## rhombohedral Mn3PtN [R-3m, No. 166], P = 8 GPa
r²SCAN results
electronic DOS in a window of about ±0.4 eV centered on the Fermi energy: 0.796 states/eV per atom
largest local spin magnetic moment μ_spin: 2.864 μB

## orthorhombic Mo3ReS8 [Pmm2, No. 25], (010)-plane biaxial strain: -1%
optB88-vdW results
electronic DOS in a window of about ±0.4 eV centered on the Fermi energy: 0.233 states/eV per atom

## tetragonal W3MoGe3Si5 [P4mm, No. 99]
PBEsol results
electronic DOS in a window of about ±0.4 eV centered on the Fermi energy: 0.168 states/eV per atom

## L12 Fe3Ga [Pm-3m], no spin
rSCAN results
electronic DOS in a window of about ±0.4 eV centered on the Fermi energy: 2.227 states/eV per atom
E − EFM (reference started ferromagnetic): 1039 meV per Fe atom

## Mg10CdPb [P-62m]
PBE results
electronic DOS in a window of about ±0.4 eV centered on the Fermi energy: 0.392 states/eV per atom

## orthorhombic Sc2Ru2GeSi [Pmn2_1, No. 31]
PBE results
electronic DOS in a window of about ±0.4 eV centered on the Fermi energy: 0.705 states/eV per atom

## rhombohedral MgNi4S6 [R-3, No. 148], uniaxial [0001] strain of -1%
SCAN results
electronic DOS in a window of about ±0.4 eV centered on the Fermi energy: 0.575 states/eV per atom

## tetragonal GdFe4Al8 [I4/mmm, No. 139], (001)-plane biaxial strain: -1.6%
PBEsol results
electronic DOS in a window of about ±0.4 eV centered on the Fermi energy: 0.589 states/eV per atom
spin polarization near the Fermi level: -25.48 %
largest local spin magnetic moment μ_spin: 6.902 μB
strain energy: 7.390 meV atom⁻¹
average of the two in-plane principal stresses (tension taken as positive): -5.240 GPa

## orthorhombic Mn2PtPd3Ni6 [Pmm2, No. 25]
AM05 results
electronic DOS in a window of about ±0.4 eV centered on the Fermi energy: 1.168 states/eV per atom
spin polarization near the Fermi level: -31.43 %
largest local spin magnetic moment μ_spin: 3.675 μB

## orthorhombic Mo3C2 [Pnma, No. 62], lattice fixed to that of Cr3C2
r²SCAN results
electronic DOS in a window of about ±0.4 eV centered on the Fermi energy: 0.351 states/eV per atom

## hexagonal TaWTiN3 [P-62c, No. 190]
r²SCAN results
electronic DOS in a window of about ±0.4 eV centered on the Fermi energy: 0.127 states/eV per atom

## orthorhombic K4P3 [Cmcm, No. 63], lattice fixed to that of K4As3
PBE results
electronic DOS in a window of about ±0.4 eV centered on the Fermi energy: 0.268 states/eV per atom

## orthorhombic Fe2CoPt [Pmm2, No. 25], (001)-plane biaxial strain: +0.8%
PBE+rVV10L results
electronic DOS in a window of about ±0.4 eV centered on the Fermi energy: 0.722 states/eV per atom
spin polarization near the Fermi level: -52.71 %
largest local spin magnetic moment μ_spin: 2.874 μB

## monoclinic Sn2Cd4Se3Te3 [Cm, No. 8], lattice fixed to that of Sn2Ge4Se3Te3
PBEsol results
electronic DOS in a window of about ±0.4 eV centered on the Fermi energy: 0.178 states/eV per atom

## orthorhombic W2MoReS8 [Pmm2, No. 25]
optB86b-vdW results
electronic DOS in a window of about ±0.4 eV centered on the Fermi energy: 0.232 states/eV per atom

## tetragonal HfZr2NbO8 [P-4m2, No. 115]
r²SCAN results
remark: doubtful
electronic DOS in a window of about ±0.4 eV centered on the Fermi energy: 0.248 states/eV per atom

## Ti2WAl9 [P4/mmm], -2.4% uniaxial strain along [001]
r²SCAN results
electronic DOS in a window of about ±0.4 eV centered on the Fermi energy: 0.563 states/eV per atom

## ZrN [I4/mmm], at 10 GPa
PBEsol results
remark: doubtful
electronic DOS in a window of about ±0.4 eV centered on the Fermi energy: 0.302 states/eV per atom

## orthorhombic Fe3CoPt3Ni5 [Pmm2, No. 25], (001) plane strained biaxially by +3%, remaining dimensions unchanged
PBEsol results
electronic DOS in a window of about ±0.4 eV centered on the Fermi energy: 0.922 states/eV per atom
spin polarization near the Fermi level: -54.49 %
largest local spin magnetic moment μ_spin: 3.013 μB
average of the two in-plane principal stresses (tension taken as positive): 12.89 GPa

## trigonal SnPb9Si6 [P3m1, No. 156]
PBE results
electronic DOS in a window of about ±0.4 eV centered on the Fermi energy: 0.366 states/eV per atom

## monoclinic Hf3Ti2MoN6 [Pm, No. 6], (010)-plane biaxial strain: -2.4%
PBEsol results
electronic DOS in a window of about ±0.4 eV centered on the Fermi energy: 0.387 states/eV per atom
strain energy: 22.13 meV atom⁻¹
average of the two in-plane principal stresses (tension taken as positive): -14.54 GPa

## rhombohedral Si6C [R3m, No. 160], -2.25% strain along [11-20], no Poisson relaxation
PBE results
electronic DOS in a window of about ±0.4 eV centered on the Fermi energy: 0.105 states/eV per atom

## monoclinic LiMn2O3 [C2/c, No. 15]
r2SCAN+rVV10 results
remark: not the ground state
electronic DOS in a window of about ±0.4 eV centered on the Fermi energy: 0.259 states/eV per atom
spin polarization near the Fermi level: 99.03 %
largest local spin magnetic moment μ_spin: 3.882 μB

## trigonal Mo3ReS4Se4 [P3m1, No. 156], (0001)-plane biaxial strain: -0.75%
r2SCAN+rVV10 results
electronic DOS in a window of about ±0.4 eV centered on the Fermi energy: 0.184 states/eV per atom
spin polarization near the Fermi level: 49.39 %
largest local spin magnetic moment μ_spin: 0.781 μB